{"formula": "AuCuSn8", "sg": "C222", "xc": "DFT (PBEsol)", "remark": "without LO-TO splitting", "highest phonon wavenumber at q = 0 (without LO–TO splitting) [cm-1]": 156}
{"formula": "Ga4AlP5", "sg": "Imm2", "xc": "PET-MAD-S 1.6 (machine-learned potential)", "remark": "without LO-TO splitting", "highest phonon wavenumber at q = 0 (without LO–TO splitting) [cm-1]": 434}
{"formula": "Si₉C", "sg": "R3m, no. 160", "xc": "PET-MAD-S 1.6 (machine-learned potential)", "remark": "without LO-TO splitting", "highest phonon wavenumber at q = 0 (without LO–TO splitting) [cm-1]": 755}
{"formula": "TiZnAs₂S₈", "sg": "C2, no. 5", "xc": "MACE-MPA-0+D3(BJ) (machine-learned potential)", "remark": "without LO-TO splitting", "highest phonon wavenumber at q = 0 (without LO–TO splitting) [cm-1]": 392}
{"formula": "GaNi₂As", "sg": "Pmc2₁, no. 26", "xc": "MACE-MPA-0 (machine-learned potential)", "remark": "without LO-TO splitting", "highest phonon wavenumber at q = 0 (without LO–TO splitting) [cm-1]": 232}
{"formula": "TiZrSi₂", "sg": "Pmn2₁, no. 31", "xc": "PET-OMat-S (machine-learned potential)", "remark": "without LO-TO splitting", "highest phonon wavenumber at q = 0 (without LO–TO splitting) [cm-1]": 410}
{"formula": "WGeSi", "sg": "I4mm, no. 107", "xc": "DFT (PBEsol)", "remark": "without LO-TO splitting", "highest phonon wavenumber at q = 0 (without LO–TO splitting) [cm-1]": 370}
{"formula": "NbTaN₂", "sg": "P6̄m2, no. 187", "xc": "PET-OMat-S (machine-learned potential)", "remark": "without LO-TO splitting", "highest phonon wavenumber at q = 0 (without LO–TO splitting) [cm-1]": 635}
{"formula": "Mg₃NP", "sg": "Pnma, no. 62", "xc": "PET-OMAD-S (machine-learned potential)", "remark": "without LO-TO splitting", "highest phonon wavenumber at q = 0 (without LO–TO splitting) [cm-1]": 575}
{"formula": "Al₃ZnC₃", "sg": "R3m, no. 160", "xc": "PET-OMat-S (machine-learned potential)", "remark": "without LO-TO splitting", "highest phonon wavenumber at q = 0 (without LO–TO splitting) [cm-1]": 701}
{"formula": "InBPSb", "sg": "P3m1, no. 156", "xc": "PET-OMat-S+D3(BJ) (machine-learned potential)", "remark": "without LO-TO splitting", "highest phonon wavenumber at q = 0 (without LO–TO splitting) [cm-1]": 655}
{"formula": "Ga₃In₂P₅", "sg": "Cm, no. 8", "xc": "DFT (PBE)", "remark": "without LO-TO splitting", "highest phonon wavenumber at q = 0 (without LO–TO splitting) [cm-1]": 355}
{"formula": "Fe2Co5", "sg": "C2/m", "xc": "EAM (force field)", "remark": "without LO-TO splitting", "highest phonon wavenumber at q = 0 (without LO–TO splitting) [cm-1]": 299}
{"formula": "CdPbSeTe", "sg": "R3m, no. 160", "xc": "PET-OMat-S (machine-learned potential)", "remark": "without LO-TO splitting", "highest phonon wavenumber at q = 0 (without LO–TO splitting) [cm-1]": 126}
{"formula": "GaIn₃Se₃S", "sg": "Cm, no. 8", "xc": "SevenNet-l3i5+D3(BJ) (machine-learned potential)", "remark": "without LO-TO splitting", "highest phonon wavenumber at q = 0 (without LO–TO splitting) [cm-1]": 267}
{"formula": "CdHgPCl", "sg": "R3m", "xc": "PET-MAD-S 1.6+D3(BJ) (machine-learned potential)", "remark": "without LO-TO splitting", "highest phonon wavenumber at q = 0 (without LO–TO splitting) [cm-1]": 291}
{"formula": "Pt2GeSi", "sg": "Pmn21", "xc": "PET-OMat-S (machine-learned potential)", "remark": "without LO-TO splitting", "highest phonon wavenumber at q = 0 (without LO–TO splitting) [cm-1]": 385}
{"formula": "Ga₅P₃As₂", "sg": "R3m, no. 160", "xc": "PET-MAD-S 1.6 (machine-learned potential)", "remark": "without LO-TO splitting", "highest phonon wavenumber at q = 0 (without LO–TO splitting) [cm-1]": 374}
{"formula": "Ru₂GeSi", "sg": "P2₁, no. 4", "xc": "PET-OMAD-S (machine-learned potential)", "remark": "without LO-TO splitting", "highest phonon wavenumber at q = 0 (without LO–TO splitting) [cm-1]": 418}
{"formula": "PdCoFe₂", "sg": "P4/mmm, no. 123", "xc": "DFT (PBEsol)", "remark": "without LO-TO splitting", "highest phonon wavenumber at q = 0 (without LO–TO splitting) [cm-1]": 266}
{"formula": "Be₃MgO₄", "sg": "P3m1, no. 156", "xc": "SevenNet-l3i5 (machine-learned potential)", "remark": "without LO-TO splitting", "highest phonon wavenumber at q = 0 (without LO–TO splitting) [cm-1]": 1032}
{"formula": "ZnHgSeTe", "sg": "P3m1, no. 156", "xc": "DFT (PBEsol)", "remark": "without LO-TO splitting", "highest phonon wavenumber at q = 0 (without LO–TO splitting) [cm-1]": 206}
{"formula": "AgLi₄Cl₅", "sg": "I4/mmm, no. 139", "xc": "PET-MAD-S 1.6 (machine-learned potential)", "remark": "without LO-TO splitting", "highest phonon wavenumber at q = 0 (without LO–TO splitting) [cm-1]": 354}
{"formula": "IrCuGe2", "sg": "Pnnm", "xc": "PET-MAD-S 1.6 (machine-learned potential)", "remark": "without LO-TO splitting", "highest phonon wavenumber at q = 0 (without LO–TO splitting) [cm-1]": 267}
{"formula": "AlInO₃", "sg": "R3c, no. 161", "xc": "DFT (PBEsol)", "remark": "without LO-TO splitting", "highest phonon wavenumber at q = 0 (without LO–TO splitting) [cm-1]": 676}
{"formula": "GaCo₂As", "sg": "P2₁, no. 4", "xc": "DFT (PBE)", "remark": "without LO-TO splitting", "highest phonon wavenumber at q = 0 (without LO–TO splitting) [cm-1]": 294}
{"formula": "NiAsP", "sg": "Pca2₁, no. 29", "xc": "DFT (PBEsol)", "remark": "without LO-TO splitting", "highest phonon wavenumber at q = 0 (without LO–TO splitting) [cm-1]": 382}
{"formula": "MoSi₂C₃", "sg": "Imm2, no. 44", "xc": "SevenNet-l3i5 (machine-learned potential)", "remark": "without LO-TO splitting", "highest phonon wavenumber at q = 0 (without LO–TO splitting) [cm-1]": 792}
{"formula": "NbLiS₃", "sg": "R3c, no. 161", "xc": "DFT (PBE)", "remark": "without LO-TO splitting", "highest phonon wavenumber at q = 0 (without LO–TO splitting) [cm-1]": 437}
{"formula": "Pb3S2Se", "sg": "P-3m1", "xc": "MACE-MPA-0 (machine-learned potential)", "remark": "without LO-TO splitting", "highest phonon wavenumber at q = 0 (without LO–TO splitting) [cm-1]": 258}
{"formula": "Mo₂WNa₃O₆", "sg": "C2/m, no. 12", "xc": "DFT (PBE)", "remark": "without LO-TO splitting", "highest phonon wavenumber at q = 0 (without LO–TO splitting) [cm-1]": 626}
{"formula": "In3GaSb4", "sg": "Cm", "xc": "DFT (PBE)", "remark": "without LO-TO splitting", "highest phonon wavenumber at q = 0 (without LO–TO splitting) [cm-1]": 191}